[TASK] near-interface N_O plus H in an a-Al2O3/a-InGa3Zn2O8 stack, 6.3 Å into the amorphous InGa3Zn2O8 from interface 1 (remark: one site in one model; a metastable level in HSE06; the glass itself may hold the carrier; includes a wider rearrangement of the stack; an unsure charge correction; the same calculation in HSE06 missed its lab check): (+3/+2) charge transition level above the a-InGa3Zn2O8 VBM = 1.96 eV